Simulation summary

crystal; symmetry; functional; conduction-band effective mass [m_e]
monoclinic RbBaScSi3O9; P21/c; r²SCAN; 0.54
triclinic BiCuW2O8; P-1; r²SCAN; 1.50
triclinic C16H14MnN3O4; P-1; r2SCAN+rVV10; 12.00
MgGa2H2F6; P-3m1; r2SCAN+rVV10; 0.71